First-principles data

PBE gives C substituting for B in Mo3B [Cmcm] (1 in 6) a D(E) averaged from about 0.4 eV below to about 0.4 eV above EF of 0.661 states/eV per atom.
RPBE+D3 gives Au9HgSn2 [C2] a D(E) averaged from about 0.4 eV below to about 0.4 eV above EF of 0.298 states/eV per atom.
PBE gives Zr_Hf in C15 HfFe2 (with 12.5% zirconium) a D(E) averaged from about 0.4 eV below to about 0.4 eV above EF of 0.814 states/eV per atom, a spin polarization around the Fermi energy of -10.16 %, a total spin moment per cell of 25.62 μB and a maximum spin magnetic moment on a single atom of 1.880 μB.
optB88-vdW predicts that neutral Pt_Bi in La3Pt3Bi4 [I-43d] (40-site supercell) has a D(E) averaged from about 0.4 eV below to about 0.4 eV above EF of 0.742 states/eV per atom.
PBE predicts that Cr substituting for Mn (site 2 of 2) in TiMn2 [P63/mmc] (12.5% Cr) has a D(E) averaged from about 0.4 eV below to about 0.4 eV above EF of 1.282 states/eV per atom.
PBE predicts that Ga substituting for Au in Au [Fm-3m] (3.7% Ga) (remark: doubtful: the k-mesh, or the interpolation on it, may be too coarse) has a D(E) averaged from about 0.4 eV below to about 0.4 eV above EF of 0.334 states/eV per atom.
optB88-vdW predicts that P_S in Cd3SSe2 [P-3m1] (1 in every 4 substituted) (remark: doubtful) has a D(E) averaged from about 0.4 eV below to about 0.4 eV above EF of 0.266 states/eV per atom.
PBE+D4 predicts that neutral H_i in SrGa2H2 [P-3m1] (30-site supercell) has a D(E) averaged from about 0.4 eV below to about 0.4 eV above EF of 0.104 states/eV per atom.
PBE predicts that neutral V_Sb in Li2PtSb [F-43m] (32-site supercell) has a D(E) averaged from about 0.4 eV below to about 0.4 eV above EF of 0.316 states/eV per atom.
PBE predicts that ordered Hf0.5Zr0.5NbN2 [Pmm2] has a D(E) averaged from about 0.4 eV below to about 0.4 eV above EF of 0.361 states/eV per atom.
PBE+D3(BJ) predicts that Ta3NbS8 [C2/m] has a D(E) averaged from about 0.4 eV below to about 0.4 eV above EF of 0.446 states/eV per atom.
r2SCAN+rVV10 predicts that neutral V_B in MnB2 [P6/mmm] (24-site supercell) has a D(E) averaged from about 0.4 eV below to about 0.4 eV above EF of 0.248 states/eV per atom, a total spin moment per cell of 0.000 μB and a maximum spin magnetic moment on a single atom of 2.666 μB.
PBE gives neutral V_Sb in CaZn2Sb2 [P-3m1] (30-site supercell) a D(E) averaged from about 0.4 eV below to about 0.4 eV above EF of 0.144 states/eV per atom.
RPBE predicts that L12 TiZn3 (remark: doubtful: the average over energy may be far from the value at the Fermi level itself, and can even change the other way) has a D(E) averaged from about 0.4 eV below to about 0.4 eV above EF of 0.695 states/eV per atom.
PBEsol gives a neutral Ag-on-Al antisite in Li2AgAl [F-43m] (32-atom cell) a D(E) averaged from about 0.4 eV below to about 0.4 eV above EF of 0.324 states/eV per atom.
PBE predicts that Bi substituting for Sb in β-AgMgSb [P4/nmm] (1 in 8) has a D(E) averaged from about 0.4 eV below to about 0.4 eV above EF of 0.319 states/eV per atom.